According to r2SCAN+rVV10, the reaction In(CH3)3(g) → In(CH3)2* + CH3* (dissociative adsorption; the two halves go to the two atoms of one dimer) at whichever two nearby dimer atoms give the lowest path (bare Si and bare Si) on (001)-oriented silicon with a clean 2×1 surface (simulation cell of area 2.36 nm²) has a d_In–Si (newly formed bond, final state) of 2.59 Å and a d_C–Si (newly formed bond, final state) of 1.89 Å.